Calculated properties

GaN:Zn,Zr (16.7 and 16.7 cat%, respectively), layered hexagonal structure with the layers fixed flat, clamped to the wurtzite phase's (0001) plane at -2% biaxial strain, one quasi-random Ga32Zn8Zr8N48 cell
functional: r²SCAN+rVV10
remark: not checked against measurements
total energy difference with respect to the wurtzite-phase film: 460.5 meV per formula unit

GaN, layered hexagonal, buckling suppressed by constraint, Gd dopant on 33.3% of cation sites, clamped to the wurtzite phase's (0001) plane at +1% biaxial strain, one quasi-random Ga32Gd16N48 cell
functional: DFT (LDA)
remark: not checked against measurements
total energy difference with respect to the wurtzite-phase film: 310.3 meV per formula unit

layered hexagonal (held flat) ZnO with Be on 8.33% of the cation sites, clamped to the wurtzite phase's (0001) plane at -1% biaxial strain, one quasi-random Zn44Be4O48 cell
functional: r²SCAN+rVV10
remark: not checked against measurements
total energy difference with respect to the wurtzite-phase film: 292.7 meV per formula unit